Calculated properties

Crystal; Space group; Functional; Energy of formation [eV/atom]
BaSnSb2S6; #31; r²SCAN; -0.72
Ca2FeNbO6; #14; r²SCAN; -2.87
BaMgO2; #152; r2SCAN+rVV10; -2.86
SrMnWO6; P21/c; r2SCAN+U; -2.35
FeAl3N4; P-42m; r²SCAN; -1.22
Al2TeS4; #87; r2SCAN+rVV10; -0.87
Ca4SiO2; #129; r²SCAN; -2.02
PaMnCoSi2; P4/nmm; r²SCAN; -0.62
Ni2InSb3; #187; r2SCAN+rVV10; -0.01
YFeSc2O6; Pc; r2SCAN+U; -3.37
LuFe2CrO6; #146; r2SCAN+U; -2.39
Ta4V12Cr3MnB16; #87; r²SCAN; -0.71
TiMo2In; #129; r²SCAN; -0.12
TcRu3; P-6m2; r²SCAN; -0.04
Ba3YWAs5; #189; r²SCAN; -0.98
La2MnN4; Pnma; r²SCAN; -1.16